Computed values

| Formula | Space group | System | Functional | Result |
|---|---|---|---|---|
| SrZnSb2 | I4/mmm | (100) surface, 8.7 Å film | r2SCAN meta-GGA | average nearest-neighbor distance ⟨d$_{NN}$⟩ 2.889 Å; film thickness t from the outermost nuclear positions 7.624 Å; shortest nearest-neighbor distance 2.584 Å |
| Co1 Ti2 | I4/mmm, tetragonal | (001) face, 9.5 Å thick film | DFT (PBEsol) | average nearest-neighbor distance ⟨d$_{NN}$⟩ 2.501 Å; film thickness t from the outermost nuclear positions 7.535 Å; shortest nearest-neighbor distance 2.438 Å |
| F3 In1 Tl1 | C2/m, monoclinic | (110) face, 12.5 Å thick film | r2SCAN meta-GGA | average nearest-neighbor distance ⟨d$_{NN}$⟩ 2.202 Å; film thickness t from the outermost nuclear positions 11.65 Å; shortest nearest-neighbor distance 2.082 Å |
| MgY2 | P4/mmm | (110) surface, 5.2 Å film | r2SCAN meta-GGA | average nearest-neighbor distance ⟨d$_{NN}$⟩ 3.234 Å; film thickness t from the outermost nuclear positions 2.944 Å; shortest nearest-neighbor distance 3.190 Å |
| Pt2 Sc1 Si2 | P4/nmm, tetragonal | (100) face, 5.8 Å thick film | r2SCAN meta-GGA | average nearest-neighbor distance ⟨d$_{NN}$⟩ 2.472 Å; film thickness t from the outermost nuclear positions 4.468 Å; shortest nearest-neighbor distance 2.341 Å |
| Ca2LaN2 | R-3m | (11-20) surface, 5.5 Å film | r2SCAN meta-GGA | average nearest-neighbor distance ⟨d$_{NN}$⟩ 2.290 Å; film thickness t from the outermost nuclear positions 3.594 Å; shortest nearest-neighbor distance 2.206 Å |
| Ca1 Mg5 Sn6 | - | (010)-cut slab, thickness ≈ 14 Å, indexed as {110} in the underlying tetragonal cell, Ag substituted for the outermost Mg | DFT (PBEsol) | average nearest-neighbor distance ⟨d$_{NN}$⟩ 3.016 Å; vertical height h between the lowest and highest atoms 11.91 Å; distance from a substituted site to the nearest host atom in the film 2.860 Å |
| BaNb$_{2}$O$_{6}$ (barium metaniobate) | C2/m, monoclinic | (010) face, 7.8 Å thick film | HSE06 hybrid DFT | average nearest-neighbor distance ⟨d$_{NN}$⟩ 1.924 Å; film thickness t from the outermost nuclear positions 6.379 Å; shortest nearest-neighbor distance 1.766 Å |
| Cu1 Ti1 Zr2 | P4/mmm, tetragonal | (110) face, 10.8 Å thick film | r2SCAN meta-GGA | average nearest-neighbor distance ⟨d$_{NN}$⟩ 2.776 Å; film thickness t from the outermost nuclear positions 8.839 Å; shortest nearest-neighbor distance 2.706 Å |
| MgCuP | P63mc | (11-20) surface, 11.8 Å film | r2SCAN meta-GGA | average nearest-neighbor distance ⟨d$_{NN}$⟩ 2.381 Å; film thickness t from the outermost nuclear positions 11.10 Å; shortest nearest-neighbor distance 2.203 Å |
| Cd1 Se2 Te1 Zn2 | P3m1, trigonal | (11$\bar{2}$0) face, 8.4 Å thick film | HSE06 hybrid DFT | average nearest-neighbor distance ⟨d$_{NN}$⟩ 2.485 Å; film thickness t from the outermost nuclear positions 7.016 Å; shortest nearest-neighbor distance 2.395 Å |
| CaGeSeO6 | P312 | (11-20) surface, 9.8 Å film | HSE06 hybrid DFT | average nearest-neighbor distance ⟨d$_{NN}$⟩ 1.810 Å; film thickness t from the outermost nuclear positions 9.252 Å; shortest nearest-neighbor distance 1.620 Å |